NiAgCu2 [P21/m], Li substituting for Cu (next to 9 Cu and 3 Ni), 12.5% Li by r²SCAN → density of states within about 0.4 eV of the Fermi level 0.556 states/eV per atom
GeMnPd [P$\bar{6}$2m] by PBEsol → density of states within about 0.4 eV of the Fermi level 0.403 states/eV per atom, spin polarisation near the Fermi level -41.74 %, largest spin moment on one atom 3.353 μB
HfNbO4 [P-4m2, tetragonal] by PBE (remark: doubtful) → density of states within about 0.4 eV of the Fermi level 0.520 states/eV per atom
Mn [Fm-3m] by PBEsol → density of states within about 0.4 eV of the Fermi level 1.424 states/eV per atom
C$_3$MoSi$_2$ [P3m1], indium substitutional on silicon (site 4 of 4), In doping level: 6.25% by PBEsol → density of states within about 0.4 eV of the Fermi level 0.307 states/eV per atom
NbS$_8$Ta$_3$ [Cm], neutral tantalum vacancy (site 1 of 2), calculated in a cell of 24 atoms by LDA → density of states within about 0.4 eV of the Fermi level 0.598 states/eV per atom
hcp Zn, substitutional cadmium, Cd doping level: 6.25% by PBE → density of states within about 0.4 eV of the Fermi level 0.235 states/eV per atom
Be2YNbSi2 [P-3m1], neutral B interstitial, under +2% of biaxial strain in the (0001) plane (on the ordered crystal's own axes), 24-atom cell by PBEsol → density of states within about 0.4 eV of the Fermi level 0.272 states/eV per atom
C$_3$Ta$_2$Zr [P$\bar{3}$m1] by optB86b-vdW → density of states within about 0.4 eV of the Fermi level 0.303 states/eV per atom
Ni3Al4 [P-1], neutral Al vacancy (site 1 of 2), 35-atom cell by r²SCAN → density of states within about 0.4 eV of the Fermi level 0.496 states/eV per atom
HfSi$_4$TiW$_2$ [Pm] by r²SCAN → density of states within about 0.4 eV of the Fermi level 0.522 states/eV per atom
GaIrLi$_2$ [F$\bar{4}$3m] by PBE → density of states within about 0.4 eV of the Fermi level 0.288 states/eV per atom